cubic Y2O3, Vac_{O}–Vac_{O} pair, charge -1, spin 1/2, about C2 symmetry, nucleus: Y with 6 O at 2.24 to 2.38 Å, 3.95 Å from the atom with the most spin, mean of 2 alike by HSE06 (remark: hardly checked against measurements for such a metal; the orbital term is left out, and may be large; the isotropic part lacks core polarization) => smallest-magnitude principal component of A(⁸⁹Y) -1.86 MHz, ⁸⁹Y principal hyperfine coupling constant (intermediate in magnitude) -2.44 MHz, ⁸⁹Y principal hyperfine coupling constant (largest in magnitude) -5.46 MHz
Si, Y_{i}, charge +2, spin 1/2, about C3v symmetry, nucleus: Y with 10 Si at 2.55 to 2.87 Å, part of the defect and with the most spin by HSE06 (remark: hardly checked against measurements for such a metal; the orbital term is left out, and may be large; the isotropic part lacks core polarization) => smallest-magnitude principal component of A(⁸⁹Y) 2.08 MHz, ⁸⁹Y principal hyperfine coupling constant (intermediate in magnitude) 2.08 MHz, ⁸⁹Y principal hyperfine coupling constant (largest in magnitude) -3.62 MHz
bixbyite In2O3 (Ia-3), Y_{In}, charge +1, spin 1/2, on the In site with 6 O at a mean 2.19 Å, about C2 symmetry, nucleus: Y with 6 O at 2.19 to 2.30 Å, part of the defect, 3.69 Å from the atom with the most spin by HSE06 (remark: the isotropic part lacks core polarization) => smallest-magnitude principal component of A(⁸⁹Y) -0.03 MHz, ⁸⁹Y principal hyperfine coupling constant (intermediate in magnitude) 0.03 MHz, ⁸⁹Y principal hyperfine coupling constant (largest in magnitude) 0.18 MHz